* Pmc21 ScAlN2(100) on Fm-3m Au(111): r2SCAN+rVV10 (remark: this method missed its lab check) bulk static dielectric constant of the film material along the film normal 10.5, optical dielectric constant of the film's bulk crystal along the film normal 5.41